[PBE+D3(BJ)] PbGeP2 (space group P3m1): mean atomic volume = 26.8 Å^3/atom
[DFT-PBE] rutile IrO2, N_O defect, 1 in 16: DOS near E_F (about ±0.4 eV) = 0.465 states/eV per atom
[SevenNet-l3i5 (machine-learned potential)] RuO2 (space group P42/mnm), (001) surface, 15.5 Å film: surface energy σ = 2.02 J/m^2
[PBEsol+D3(BJ)] SnSSe (space group #156), As_S defect (site 2 of 2), 1 in 8 (remark: doubtful): net spin magnetization integrated over the cell = 0.064 μ_B, maximum local spin moment = 0.010 μ_B
[DFT-PBEsol] B2 CoFe (space group Pm-3m), Cu substituting for Co, 1 in 16: net spin magnetization integrated over the cell = 70.35 μ_B, maximum local spin moment = 2.754 μ_B
[LAK] niobium vanadium tin oxide Nb2VSnO8 (space group #44) (remark: doubtful: it includes the strain energy of another functional's geometry): mixing energy relative to VSn3O8 and Nb3VO8 in the Immm structure = 5.825 meV/atom
[PBE+D3(BJ)] Ga2Al4P3Sb3 (space group #6): m_e* = 0.17 mₑ
[DFT-PBEsol] HInO2 (space group #31), (1 0 0) face, 6.6 Å film: extent of the slab's atomic coordinates along the surface normal = 5.332 Å, minimum interatomic distance = 1.063 Å
[PET-OMat-S (machine-learned potential)] barium tin lead sulfide Ba4Sn3PbS8 (space group #1): mean atomic volume = 31.3 Å^3/atom
[MACE-MPA-0 (machine-learned potential)] SiO2 (space group #33), (0 1 0) face, 14.2 Å film: surface energy σ = 1.87 J/m^2; vs experimental value: SiO2 (amorphous): mean surface energy = 0.26 J/m² (296 K, total surface energy (enthalpy), heat of solution)
[rev-vdW-DF2] titanium silicide TiSi (space group #225): DOS near E_F (about ±0.2 eV) = 0.294 states/eV per atom, mean magnitude of the group velocity on the Fermi surface = 3.484 10⁵ m/s
[DFT-r2SCAN] GeSi2O6 (space group C2), Ga substituting for Si, 1 in 8 (remark: doubtful: it includes the strain energy of another functional's geometry): energy of substitution = 6.11 eV